Within HSE06, interstitial F in a stack of amorphous HfO$_{2}$ sandwiched between TiN(001) electrodes (1.7 Å from the outermost electrode layer at interface 1, areal density 8.6×10¹³ cm⁻²) (remark: one site in one model) is found to have a Bader electrons gained by the electrode from the defect of -0.47 and a Bader charge of the F atom of -0.80 e.
the gas-phase dissociative electron attachment e⁻ + Al(MeCp) → Al + MeCp⁻ was studied in CCSD(T)//ωB97X-D3(BJ) (remark: not checked against measurements), where its thermochemical onset at 0 K equals 2.28 eV.
Within r²SCAN+rVV10, a metal-ferroelectric-metal stack of (111)-oriented Pca2_1 Hf$_{0.5}$Zr$_{0.5}$O$_{2}$ and Rh(111) electrodes at zero bias (4 cation planes thick, ordered alloy, fcc Rh strained to fit the film, abrupt single-domain model, polarization counted from cubic fluorite, at the interface that the polarization points away from) (remark: not checked against measurements) is found to have an interfacial separation (outermost film cations to first electrode plane) of 2.87 angstrom, an electrode rumpling (first atomic layer) of 0.13 angstrom, a net charge of the nearer electrode half by Bader partitioning, normalised to interface area of 0.95 e/nm², a mean QTAIM charge of the outermost O atoms in the film of -1.22 e and a maximum height of the film's O atoms above its outermost cation plane of 0.99 angstrom.
gas-phase negative ion formation via e⁻ + MnOCl$_{2}$ → MnCl$_{2}$ + O⁻ was studied in B2GP-PLYP-D3(BJ)//ωB97X-D3(BJ) (remark: not checked against measurements; spin-contaminated), where its thermochemical onset at 0 K equals 0.21 eV.